DFT results

[optB86b-vdW on r²SCAN geometries] Nb4N3 [I4/mmm], dissolved Ti, rich limits set by the pure elements or spontaneous vacancies, ignoring other compounds (remark: the same calculation in r2SCAN missed its lab check): Nb-rich equilibrium activation enthalpy of diffusion via V_Nb, with its most stable site as the zero of energy = 5.58 eV, Q (V_Nb mechanism, equilibrium, N-rich, from the most stable site) = 3.57 eV
[r²SCAN] NbSi2 (niobium disilicide) [P6222], Sc in solid solution, rich limits set by the pure elements or spontaneous vacancies, ignoring other compounds (remark: this method missed its lab check; this route is in doubt): Nb-rich equilibrium activation enthalpy of diffusion via V_Nb, with its most stable site as the zero of energy = 8.70 eV, Q (V_Nb mechanism, equilibrium, Si-rich, from the most stable site) = 6.98 eV